First-principles data

When NbNi4P2 [P42/mnm] is calculated with MACE-MPA-0 (machine-learned potential), the bulk modulus B is 200 GPa. We ran PBEsol on BaO3 [Aea2] and found that its bulk modulus B is 54 GPa.